Computed values

Crystal, Case, Method, Remark, Smallest bonded Zn–S distance [Å], Length of the longest zinc–sulfur bond [Å], Zinc–chlorine bond distance to the adsorbate [Å]
bare zinc-blende ZnS(110), "surface Zn atom (bonded to 3 S, and to Cl of the adsorbate; level with the adsorbate-free surface's top heavy atom) beside reacted SiCl4 (split into Cl3Si (on S and Zn) and Cl (on Zn)), at a coverage of 0.82/nm²", r2SCAN+rVV10, other products may be lower, 2.27, 2.34, 2.54